Computed values

| Formula | Symmetry | System | Method | Remark | Result | observed |
|---|---|---|---|---|---|---|
| cubic PbCsCl3 | - | - | DFT-PBE | - | density 3.937 g/cm³; mean distance to the nearest neighbour 3.103 Å; lattice constant a 5.732 Å; mean distance from the Cl site to its 2 nearest neighbours 2.866 Å | density 4.168 g/cm³ (cubic perovskite, 323 K, X-ray density), a = 5.605 Å (perovskite, high-temperature form, above 47 C) |
| D022 Al3Ta | - | - | DFT-PBE | - | density 6.819 g/cm³; mean distance to the nearest neighbour 2.729 Å; lattice constant a 3.859 Å; lattice constant c 8.566 Å; mean distance from the Ta site to its 12 nearest neighbours 2.831 Å | density 7.02 g/cm³ (298 K), a = 3.84, c = 8.56 Å (DO22) |
| NiAs-type TiAs | P63/mmc | - | DFT-PBE | - | density 5.734 g/cm³; mean distance to the nearest neighbour 2.610 Å; lattice constant a 3.663 Å; lattice constant c 6.122 Å; mean distance from the Ti site to its 8 nearest neighbours 2.723 Å | a = 3.64, c = 6.15 Å (β, NiAs type) |
| Pb2Ge5Si5 | Pm | - | DFT-PBEsol | - | density 5.268 g/cm³; mean distance to the nearest neighbour 2.436 Å; lattice constant a 7.038 Å; lattice constant b 4.092 Å; lattice constant c 10.05 Å; β of the conventional cell 90.13 ° | - |
| InSbSTe2 | R3m | - | DFT-PBEsol | - | density 6.418 g/cm³; mean distance to the nearest neighbour 2.850 Å; lattice constant a 3.948 Å; lattice constant c 30.13 Å; mean distance from the In site to its 6 nearest neighbours 2.881 Å | - |
| SnZnN2 | R3m | - | DFT-PBE | - | density 6.255 g/cm³; mean distance to the nearest neighbour 2.065 Å; lattice constant a 3.425 Å; lattice constant c 16.63 Å; mean distance from the Sn site to its 4 nearest neighbours 2.115 Å | - |
| MgCuS2 | P-6m2 | - | DFT-PBE | - | density 3.079 g/cm³; mean distance to the nearest neighbour 2.342 Å; lattice constant a 3.973 Å; lattice constant c 17.98 Å; mean distance from the Mg site to its first shell of neighbours 2.405 Å | - |
| Co2PdSi6 | Immm | - | DFT-PBEsol | - | density 5.384 g/cm³; mean distance to the nearest neighbour 2.322 Å; lattice constant a 3.796 Å; lattice constant b 5.615 Å; lattice constant c 11.37 Å; mean distance from the Pd site to its 8 nearest neighbours 2.463 Å | - |
| Ge3ZrO8 | Amm2 | - | DFT-PBE | - | density 5.321 g/cm³; mean distance to the nearest neighbour 1.876 Å; lattice constant a 3.723 Å; lattice constant b 6.111 Å; mean distance from the Ge site to its 4 nearest neighbours 1.891 Å | - |
| hcp Ti | - | - | DFT-PBE | - | density 4.567 g/cm³; mean distance to the nearest neighbour 2.879 Å; lattice constant a 2.940 Å; lattice constant c 4.651 Å; shortest distance from Ti to another atom 2.879 Å | density 4.5 g/cm³ (298 K), a = 2.95, c = 4.683 Å (α, hcp, commercially pure) |
| AuNa3H4O4 | Cm | - | DFT-PBEsol | - | density 4.491 g/cm³; mean distance to the nearest neighbour 1.427 Å; lattice constant a 11.02 Å; lattice constant b 6.610 Å; lattice constant c 3.576 Å; β of the conventional cell 108.5 ° | - |
| WSSe | P-3m1 | 15% unlike-species pairs, P-3m1 ordering | rev-vdW-DF2 | - | density 8.478 g/cm³; mean distance to the nearest neighbour 2.482 Å; lattice constant a 3.233 Å; lattice constant c 25.51 Å | - |
| ordered ZnSe0.25Te0.75 | I-42m | - | DFT-r2SCAN | - | density 5.561 g/cm³; mean distance to the nearest neighbour 2.541 Å; lattice constant a 6.003 Å; lattice constant c 11.99 Å; mean distance from the Zn site to its 4 nearest neighbours 2.600 Å | - |
| ordered Zr0.5Ti0.5N | P4/mmm | - | DFT (LDA) | - | density 6.597 g/cm³; mean distance to the nearest neighbour 2.185 Å; lattice constant a 3.103 Å; lattice constant c 4.369 Å; mean distance from the Zr site to its 6 nearest neighbours 2.191 Å | - |
| ordered VSe1.5Te0.5 | P3m1 | - | PBE+D3(BJ) | - | density 6.462 g/cm³; mean distance to the nearest neighbour 2.509 Å; lattice constant a 3.369 Å; lattice constant c 24.39 Å; mean distance from the V site to its 6 nearest neighbours 2.528 Å | - |
| ordered Zr0.25Ti0.75N | Pm-3m | uniaxial [001] strain of -1% | DFT-PBEsol | - | density 6.040 g/cm³; mean distance to the nearest neighbour 2.137 Å; shortest distance from Ti to its first shell of neighbours 2.137 Å; longest distance from Ti to its first shell of neighbours 2.163 Å; mean transverse strain 0.223 % | - |
| InGaPAs | R3m | - | DFT-r2SCAN | - | density 4.969 g/cm³; mean distance to the nearest neighbour 2.475 Å; lattice constant a 4.081 Å; lattice constant c 20.19 Å; mean distance from the In site to its 4 nearest neighbours 2.565 Å | - |
| MgZnSe2 | P3m1 | - | DFT-PBEsol | - | density 4.237 g/cm³; mean distance to the nearest neighbour 2.475 Å; lattice constant a 4.086 Å; lattice constant c 6.712 Å; mean distance from the Mg site to its 4 nearest neighbours 2.542 Å | - |
| Ge2Ga2Te5 | P-3m1 | - | rev-vdW-DF2 | - | density 6.269 g/cm³; mean distance to the nearest neighbour 2.841 Å; lattice constant a 4.122 Å; lattice constant c 16.61 Å; mean distance from the Ga site to its 6 nearest neighbours 2.919 Å | - |
| KAlZr2O6 | Amm2 | - | DFT-PBEsol | - | density 3.175 g/cm³; mean distance to the nearest neighbour 1.961 Å; lattice constant a 7.245 Å; lattice constant b 5.678 Å; lattice constant c 8.759 Å; mean distance from the Al site to its first shell of neighbours 1.823 Å | - |
| K4P3Br3 | Cm | external pressure of 4.5 GPa | DFT-PBE | - | density 2.870 g/cm³; mean distance to the nearest neighbour 2.722 Å; shortest distance from K to its first shell of neighbours 3.006 Å; change in volume -33.26 % | - |
| GaSe | F-43m | - | PBE+D3(BJ) | - | density 4.350 g/cm³; mean distance to the nearest neighbour 2.642 Å; lattice constant a 6.101 Å; shortest distance from Ga to another atom 2.642 Å | GaSe (phase not stated): density 5 g/cm³ |
| Pd2HoCa | Fm-3m | ε_biax = +3% in the (001) plane | DFT-PBEsol | not the ground state | density 8.125 g/cm³; mean distance to the nearest neighbour 3.029 Å; shortest distance from Ho to its first shell of neighbours 3.029 Å; longest distance from Ho to its first shell of neighbours 3.029 Å; strain normal to the (001) plane -2.891 % | - |
| InBiSe2Te | R3m | - | PBE+D3(BJ) | - | density 7.101 g/cm³; mean distance to the nearest neighbour 2.883 Å; lattice constant a 4.168 Å; lattice constant c 28.42 Å; mean distance from the Bi site to its 6 nearest neighbours 2.975 Å | - |